Computed values

L10 IrMn was studied in r²SCAN+SOC, where its total magnetic moment per atom equals 0.0 μB per atom.
Within LDA, tetragonal Ta3NbRh4 (space group I4/mmm, tetragonal) is found to have an average volume per atom of 15 Å³/atom.